DFT results

## As2Se3, two-dimensional crystal, biaxial in-plane strain ε = +0.8%
PBEsol results
remark: without LO-TO splitting
highest optical phonon frequency at Γ: 289 cm-1

## HfZr3TiN5 in Cm, -2.4% uniaxial strain along [001]
PBE results
N(E) within ~0.2 eV of EF: 0.353 states/eV per atom

## AlMoWCu in F-43m, no. 216
SevenNet-l3i5 (machine-learned potential) results
remark: without LO-TO splitting
highest optical phonon frequency at Γ: 257 cm-1

## O3-type CrNaS2
MACE-MPA-0 (machine-learned potential) results
stiffness matrix element C44: 26.60 GPa
Poisson's ratio νH in the Hill approximation: 0.271
polycrystalline longitudinal sound velocity: 5.952 km s⁻¹
speed of sound (shear waves, polycrystal): 3.335 km s⁻¹
ΘD (elastic): 419.8 K

## Mn3Na2K2O6 in P-1, no. 2
PBE+U results
mean atomic volume: 17.1 Å^3/atom

## CdHgSeTe in R3m
PBE results
lowest optical phonon frequency at Γ (imaginary shown as negative): 25.97 cm-1

## SrBa3O2Br4 in Cm, no. 8
PBE results
CBM effective mass: 0.37 m_0

## MgZnO2 in P-4m2
PBE results
cell length a: 3.283 Å
length of lattice vector c: 4.549 Å
D_calc: 4.121 g cm⁻³
average nearest-neighbour interatomic distance: 1.992 Å
d_min(O–first shell): 1.987 Å
largest O–ligand distance in the first coordination shell: 2.007 Å

## AlIn3O6 in R-3
r2SCAN0 results
calculated direct band gap: 4.458 eV

## Ru4GeSi3 in R3, no. 146, +2% biaxial strain parallel to (0001), zero out-of-plane strain
HSE06@PBE results
remark: doubtful: the step to a band edge, which was taken from another method's bands, may not hold here
calculated band gap: 0.26 eV

## Si2GeO6 in C222, no. 21, at p = 20 GPa
HSE06@PBE results
calculated direct band gap: 5.411 eV

## Hg2Cd3Se5 in I-4m2, no. 119
PBEsol results
mean atomic volume: 28.6 Å^3/atom

## SbNb2AsO10 in Pm, no. 6
PBE results
mean atomic volume: 13.5 Å^3/atom

## Ti2CN in P3m1, no. 156
PBEsol results
N(E) within ~0.4 eV of EF: 0.307 states/eV per atom

## Ga2AsSb in P3m1, no. 156, biaxially strained by +1% in the (0001) plane
PBE+D3(BJ) results
total energy per atom referenced to zero strain: 1.941 meV per atom
average in-plane stress (tensile positive): 1.282 GPa

## zinc-blende ZnS in F-43m, no. 216, biaxially strained by -2.4% in the (001) plane
revPBE results
harmonic mean of the directional hole effective masses: 0.381 m_0
expt.: unstrained ZnS (zincblende, F-43m): hole mass 0.59 m_e (300 K)

## NbInP2Br2 in P2/m, no. 10
PBE+D3(BJ) results
heat of formation: -0.21 eV per atom

## Ni3SO6 in R3, no. 146, biaxially strained by +1.5% in the (0001) plane
HSE06 results
remark: not the ground state
calculated band gap: 2.97 eV

## VTlO3 in Pbcm, no. 57
r2SCAN results
heat of formation: -2.10 eV per atom

## Al4P3Sb in Amm2, no. 38
r2SCAN results
mean atomic volume: 22.5 Å^3/atom

## TaBiSr2O6 in I4/m, no. 87
LDA results
harmonic mean of the directional hole effective masses: 0.445 m_0

## MgO in Fm-3m, no. 225
PBE results
mean electronic dielectric constant ε∞: 3.200
expt.: electronic permittivity 3.01 (single crystal, two-oscillator Lorentz fit, IR reflectance dispersion analysis)

## Sr2TaO2S2 in Imm2
PBE results
D_calc: 5.375 g cm⁻³
average nearest-neighbour interatomic distance: 2.348 Å
cell length a: 4.064 Å
unit-cell edge length b: 4.782 Å
length of lattice vector c: 14.38 Å
Ta-site bond length averaged over the 3 nearest neighbours: 2.003 Å

## V3Ga3N8 in Pm, no. 6, under uniaxial strain of +3% in the [001] direction
PBEsol results
total energy per atom referenced to zero strain: 3.424 meV per atom
longitudinal stress in uniaxial tension (+) or compression (−): 3.288 GPa